First-principles data

PBE+D3 gives a substitutional As impurity at the Sn site (AsSn) in GeSiCSn (space group P3m1, trigonal) (1 of 9 replaced) an electronic density of states near the Fermi level (within about 0.4 eV) of 0.120 states/eV per atom.
PBEsol gives a neutral vacancy on the Sb sublattice (VSb) in LaScSb (space group I4/mmm, tetragonal) (30-atom simulation cell) an electronic density of states near the Fermi level (within about 0.4 eV) of 1.435 states/eV per atom.